First-principles data

| Compound | Space group | Case | Method | Remark | Result |
|---|---|---|---|---|---|
| C40 tantalum disilicide | - | substitutional Na impurity at the Si site (NaSi), x_Na = 5.56% | PBEsol | - | DOS within ~0.4 eV of EF 0.300 states/eV per atom |
| orthorhombic YWO4 | Cmmm, orthorhombic | neutral O monovacancy (VO) (4-fold site), 24-atom supercell, elemental reference states | r2SCAN | - | E_f 3.9 eV |
| InAl3AsSb3 | Pm | - | HSE06 | - | theoretical widest gap in the density of states around EF 0.843 eV; theoretical E_gap (HOMO-LUMO) 0.843 eV |
| orthorhombic ordered PbSe0.5Te0.5 | Pmn2_1, orthorhombic | (100) face, thickness t = 11.1 Å | PBEsol | - | ionization potential 4.6 eV |
| monoclinic Zr4Mo4CN7 | Pm, monoclinic | neutral N self-interstitial (N_i), supercell size: 32 atoms | r2SCAN | - | DOS within ~0.4 eV of EF 0.332 states/eV per atom |
| Hf2MnIr | P4/mmm | (110) surface, 11.2 Å film | r2SCAN | - | electron work function 4.2 eV |
| orthorhombic SrPdAs | Cmcm, orthorhombic | - | PBEsol | doubtful | DOS within ~0.4 eV of EF 0.607 states/eV per atom |
| hexagonal Nb2BGe | P6_3/mmc, hexagonal | neutral Ge monovacancy (VGe), 32-atom supercell, elemental reference states | WC | doubtful: it includes the strain energy of another functional's geometry | E_f 2.9 eV |
| tetragonal Ag2In3 | P4/mbm, tetragonal | (100) face, thickness t = 11.2 Å | LDA | - | DOS within ~0.2 eV of EF 0.389 states/eV per atom |
| CsYMnBr6 | P312 | - | MACE-MPA-0 (machine-learned potential) | - | lowest zone-center optical phonon frequency (negative if imaginary) 33.59 cm-1 |
| tetragonal Ta2Mn | I4/mmm, tetragonal | - | MS-B86bl | - | DOS within ~0.2 eV of EF 0.368 states/eV per atom; mean magnitude of the group velocity on the Fermi surface 6.491 10⁵ m/s |
| monoclinic In4Bi | C2/m, monoclinic | - | HSE06 | - | DOS within ~0.2 eV of EF 0.409 states/eV per atom |